| Crystal | Method | Remark | Electron barrier [eV] | Hole barrier [eV] |
|---|---|---|---|---|
| amorphous Hf0.9In0.1O1.95 on Si | r²SCAN with hybrid band edges | a learned potential made the glass; this method failed its lab check | 1.417 | 3.167 |
| Bi on top of GaN(000-1) | r²SCAN with HSE06 band edges | this method failed its lab check | 1.82 | 1.33 |